Computed values

## diffusion of Si along a Σ9 (114)[1-10] symmetrical tilt grain boundary in body-centred cubic Mo
DFT (r2SCAN) results
remark: this method missed its lab check
ΔE_seg (reference: most stable solute site in bulk Mo, negative = segregation favored): -1.31 eV